First-principles data

According to RPBE, a 3-atom Au cluster on TiN(111), with a full layer of NH in the places of the next N (lowest form found, unreacted with the surface) (remark: the same calculation in r2SCAN+rVV10 missed its lab check; an idealized termination) has a binding energy per atom against isolated adatoms (positive if bound) of 0.49 eV, an energy to detach one atom as an isolated adatom of 1.08 eV, an energy per atom relative to the bulk metal of 0.83 eV and a binding energy per atom against free atoms (positive if bound) of 1.62 eV.
According to DFT-PBEsol, Ag_5 on H-terminated Si(100)-(2×1), one H per dimer atom (lowest-energy structure found, unreacted with the surface) (remark: the same calculation in r2SCAN+rVV10 missed its lab check) has a binding energy per atom against isolated adatoms (positive if bound) of 0.52 eV, an energy per atom relative to the bulk metal of 1.06 eV, a binding energy per atom against free atoms (positive if bound) of 2.02 eV and an energy to split into adsorbed clusters of 3 and 2 atoms of 1.13 eV.